DFT results

We ran r2SCAN on Sn2Si4CGe5 (Cm) (under 6 GPa) and found that its lattice constant a is 20.12 Å, its lattice constant b is 3.788 Å, its lattice constant c is 6.703 Å, its density is 4.998 g/cm³, its mean distance to the nearest neighbour is 2.266 Å and its shortest distance from Sn to its first shell of neighbours is 2.208 Å.